Calculated properties

| compound | symmetry | case | method | remark | axial ¹⁸¹Ta hyperfine coupling b (A∥ = a + 2b) [MHz] |
|---|---|---|---|---|---|
| orthorhombic HfO<sub>2</sub> | Pca2<sub>1</sub> | complex formed by a La dopant on a Hf site and a Ta dopant on a Hf site (LaHf–TaHf), charge -1, spin 1/2, about C1 symmetry, nucleus: Ta with 7 O at 1.94 to 2.26 Å, part of the defect and with the most spin | DD-PBE0 on HSE06 geometries | transition-metal guests' couplings missed their lab check; the electron may be partly the host's own; the orbital term is left out, and may be large; the isotropic part lacks core polarization | 75.1 |